Simulation summary

Formula	Case	Functional	Remark	⟨E⟩ of the spin-majority Cu d level in the valence band w.r.t. the valence band top [eV]	Bottom of the majority-spin Cu d level in the valence band (above the valence band edge) [eV]	Upper edge of the Cu d states within the valence band in the majority-spin channel, referred to the VBM [eV]	Fractional occupation of the majority-channel Cu d level in the valence band [%]	Share on Cu of the majority-spin Cu d level in the valence band [%]
CdTe (F-43m) with Cu on 6.25% of the Cd sites (9.0×10²⁰ cm⁻³)	periodic array of neutral dopants, at the undoped r2SCAN+rVV10 lattice, no spin-orbit coupling	TASK on r2SCAN geometries	not checked against measurements	-0.51	-0.75	-0.23	100	33